Computed values

NaTl2WF6 (space group No. 12)
functional: r2SCAN+U
mean Bader charge (Na): 0.91 e
mean Bader charge (Tl): 0.89 e
mean Bader charge (W): 2.18 e
mean Bader charge (F): -0.81 e

bismuth(III) selenide (space group No. 12)
functional: r2SCAN+rVV10
mean Bader charge (Bi): 1.05 e
mean Bader charge (Se): -0.70 e

ZrWMn (space group No. 74)
functional: r²SCAN
mean Bader charge (Zr): 1.40 e
mean Bader charge (W): -1.01 e
mean Bader charge (Mn): -0.39 e

BiMgIO6 (space group No. 149)
functional: r²SCAN
mean Bader charge (Bi): 2.14 e
mean Bader charge (Mg): 1.76 e
mean Bader charge (I): 3.64 e
mean Bader charge (O): -1.26 e

CsGaHP3O10 (space group No. 13)
functional: r²SCAN
mean Bader charge (Cs): 0.93 e
mean Bader charge (Ga): 2.15 e
mean Bader charge (H): 0.68 e
mean Bader charge (P): 3.89 e
mean Bader charge (O): -1.54 e

ScHf2Rh2 (space group No. 63)
functional: r²SCAN
mean Bader charge (Sc): 1.52 e
mean Bader charge (Hf): 0.99 e
mean Bader charge (Rh): -1.75 e

La3GaN (space group No. 74)
functional: r2SCAN+rVV10
mean Bader charge (La): 1.25 e
mean Bader charge (Ga): -1.89 e
mean Bader charge (N): -1.85 e

Sr2MgAg3Ge4 (space group P-4m2)
functional: r²SCAN
mean Bader charge (Sr): 1.41 e
mean Bader charge (Mg): 1.53 e
mean Bader charge (Ag): -0.51 e
mean Bader charge (Ge): -0.71 e

Sn2P (space group No. 63)
functional: r²SCAN
mean Bader charge (Sn): 0.48 e
mean Bader charge (P): -0.97 e

Mn3Pt12Sn (space group No. 123)
functional: r²SCAN
mean Bader charge (Mn): 1.13 e
mean Bader charge (Pt): -0.39 e
mean Bader charge (Sn): 1.24 e

InSnSe2 (space group No. 166)
functional: r2SCAN+rVV10
mean Bader charge (In): 0.88 e
mean Bader charge (Sn): 0.90 e
mean Bader charge (Se): -0.89 e

NaY(CN2)2 (space group Pbcn)
functional: r²SCAN
mean Bader charge (Na): 0.88 e
mean Bader charge (Y): 2.23 e
mean Bader charge (C): 1.77 e
mean Bader charge (N): -1.67 e

Y2Ni4InSn3 (space group No. 115)
functional: r²SCAN
mean Bader charge (Y): 1.74 e
mean Bader charge (Ni): -0.68 e
mean Bader charge (In): 0.02 e
mean Bader charge (Sn): -0.26 e

CuO (space group C2/m)
functional: r2SCAN+U
mean Bader charge (Cu): 1.17 e
mean Bader charge (O): -1.17 e

CrCo2Ni9 (space group No. 123)
functional: r²SCAN
mean Bader charge (Cr): 0.82 e
mean Bader charge (Co): 0.24 e
mean Bader charge (Ni): -0.14 e

Ta2MnRu3 (space group P4/mmm)
functional: r²SCAN
mean Bader charge (Ta): 1.32 e
mean Bader charge (Mn): 0.66 e
mean Bader charge (Ru): -1.10 e

Ag2GeF7 (space group C2/c)
functional: r²SCAN
mean Bader charge (Ag): 1.08 e
mean Bader charge (Ge): 2.78 e
mean Bader charge (F): -0.71 e

Cr2Rh3Pt4 (space group No. 12)
functional: r²SCAN
mean Bader charge (Cr): 1.12 e
mean Bader charge (Rh): -0.08 e
mean Bader charge (Pt): -0.50 e

Ca2ZrTiSi2O10 (space group P-1)
functional: r²SCAN
mean Bader charge (Ca): 1.64 e
mean Bader charge (Zr): 2.74 e
mean Bader charge (Ti): 2.39 e
mean Bader charge (Si): 3.31 e
mean Bader charge (O): -1.50 e

YZn5 (space group No. 191)
functional: r²SCAN
mean Bader charge (Y): 1.66 e
mean Bader charge (Zn): -0.33 e

C14H10N2O9Re2 (space group No. 2)
functional: r2SCAN+rVV10
mean Bader charge (N): -1.26 e
mean Bader charge (H): 0.08 e
mean Bader charge (Re): 1.21 e
mean Bader charge (C): 0.71 e
mean Bader charge (O): -1.19 e

copper chromium disulfide (space group No. 156)
functional: r²SCAN
mean Bader charge (Cu): 0.59 e
mean Bader charge (Cr): 1.39 e
mean Bader charge (S): -0.99 e

TaV5Ru6 (space group Cmmm)
functional: r²SCAN
mean Bader charge (Ta): 1.24 e
mean Bader charge (V): 1.11 e
mean Bader charge (Ru): -1.13 e

ScV6Sn4 (space group No. 166)
functional: r²SCAN
mean Bader charge (Sc): 1.48 e
mean Bader charge (V): 0.51 e
mean Bader charge (Sn): -1.14 e